Calculated properties

Compound	Symmetry	Case	Theory	Remark	Result
gaseous SnF3(C2H4)	-	name: (ethylene)trifluorotin	ωB97M-V//ωB97X-D3(BJ)	not checked against measurements	EA_ad (anion is a loosely bound fragment complex) 4.07 eV
gaseous GeCl3Br⁻	-	doublet, anion of: bromotrichlorogermane	ωB97X-D3(BJ)	-	maximum Cl-Ge-Cl angle 101 deg
free-standing (100) slab of polar orthorhombic (Pca21) ZrO₂ with 6 cation layers	-	polar axis c, with 1 H2O taken up on each face per 26 Å² cell	one-shot HSE06 on r2SCAN+rVV10 orbitals and geometries	the same calculation in r2SCAN+rVV10 missed its lab check	surface energy γ (mean of both faces, relative to the crystal and free H2O at 0 K) 0.4 J/m²; adsorption energy per H₂O relative to the bare film (negative if favorable) -1.615 eV
SnF4(001)	-	reaction Sn* + 4 F* + 2 Ga(NMe2)3(g) → Sn vacancy + SnF2(NMe2)2(g) + 2 GaF(NMe2)2(g) at a top Sn atom (originally bonded to 6 F), 1.65 nm² cell	rev-vdW-DF2//r2SCAN+rVV10	r2SCAN+rVV10 missed its lab check on which materials etch	net reaction energy per atom removed 2.60 eV
low-density a-InGaZnO₄ model with ρ = 5.53 g·cm⁻³	-	O atom (bonded to 2 In and 2 Zn; 3.33 Å from the defect) at an O vacancy (charge 0; the missing O was bonded to 3 In and 1 Ga; nearest metals In at 1.7 Å, Ga at 1.8 Å, In at 2.4 Å, In at 2.6 Å and Zn at 3.3 Å)	LAK on r2SCAN geometries	such values missed their lab check; a learned potential made the glass	¹⁷O NMR quadrupolar coupling parameter C_Q -2.60 MHz
F on O's site in a stack of amorphous HfO2 and amorphous SiO2 between TiN(001) electrodes with 1.7 more O per nm²	-	2.1 Å from the electrode's outer plane at interface 2 (with the amorphous SiO2), at a site bonded to 1 Si + 1 Ti, 8.6×10¹³ per cm²	r2SCAN meta-GGA	one site in one model	Bader charge transfer from defect to electrode, in electrons gained by the electrode 0.45; d_min of the F atom (bond to Si) 1.63 angstrom; fluorine Bader charge -0.89 e
gas-phase reaction ReBr(CO)5 → ReBr(CO)4 + CO	-	-	PBE0-D3(BJ)	-	reactant Re-C distance to the leaving group 2.002 angstrom; overall Wiberg-Mayer bond order between the leaving ligand and the rest of the complex 0.79; inverse compliance constant of the breaking bond 240 N/m; q_Bader(leaving ligand) in the reactant -0.14 e; electronic bond dissociation energy without fragment relaxation 204 kJ/mol
gas-phase reaction BH3(NH2Me) → BH3 + MeNH2	-	-	a collision-limit estimate on ωB97M-V//PBE0-D3(BJ)	not checked against measurements	log10 of the upper limit to the high-pressure-limit rate constant (s⁻¹) at 200 °C 2.5; log10 of the upper limit to the high-pressure-limit rate constant (s⁻¹) at 300 °C 5.1; log10 of the upper limit to the high-pressure-limit rate constant (s⁻¹) at 400 °C 7.0
Rh	Fm3̄m	substitutional Zr atom (ZrRh)	r2SCAN meta-GGA	the same calculation in PBEsol missed its lab check	defect relaxation volume 6.3 Å³; slope of the defect formation energy versus biaxial strain in the (111) plane (tensile positive) -162 meV/%; dE_f/dε (uniaxial stress ∥ [100], tensile ε > 0) -43 meV/%
alpha-quartz SiO2	P3221	vacancy of Si next to interstitial H, charge 0, spin 1/2, about C1 symmetry, nucleus: O with 2 Si at 1.69 to 1.70 Å, part of the defect, 2.9 Å from the atom with the most spin	DD-PBE0 on HSE06 geometries	-	¹⁷O isotropic hyperfine coupling constant 0.68 MHz; anisotropic part b of the ¹⁷O hyperfine interaction (A∥ = a_iso + 2b) -0.34 MHz; nuclear quadrupole coupling constant of ¹⁷O -7.94 MHz; Voronoi spin population of the atom -0.001 electrons
Al(CH₃CH(CH₂)CH₃)F* → AlF* + CH₃CH(CH₂)CH₃* on the Al/Rh-terminated RhAl(110) surface	-	-	rev-vdW-DF2	-	Al–C distance in the transition state, breaking bond 2.60 angstrom; magnitude of the imaginary frequency at the transition state in the rigid-slab approximation 128 cm^-1; Q_ads^TS (Bader, net) 0.33 e; ZPE difference between transition state and initial state -0.07 eV
adsorbed AlBrCl₃ on Al-terminated Al₃Ta(110)	-	-	r2SCAN+rVV10//rev-vdW-DF2	the same calculation in rev-vdW-DF2 missed its lab check	reaction energy to form it from solid aluminum and gaseous HBr, HCl and H₂ -7.06 eV